Crystal & System & Functional & Remark & Reaction barrier with respect to the adsorbed reactant [eV] & TS energy relative to separated reactants [eV] & Reverse barrier from the adsorbed products [eV] \\
\hline
OH-terminated α-quartz SiO2(0001) (9.7 geminal silanols/nm²) & etch step (*O)2Si(OH)2 + HF(g) → (*O)2SiF(OH) + H2O(g) (HF replacing OH), cell area 1.44 nm² & HSE06-D3(BJ)//r2SCAN+rVV10 & r2SCAN+rVV10 missed its lab check on barriers & 1.14 & 0.59 & 1.11 \\